Simulation summary

AlSb (aluminium antimonide) (F-43m, no. 216), Co at the Al position (Co(Al)), charge -1, 3 unpaired electrons / DFT (r2SCAN) / distance from Co to Sb (the 4 nearest Sb) 2.59 Å / stretching force constant between Co and Sb (the 4 nearest Sb) 4.6 eV/Å²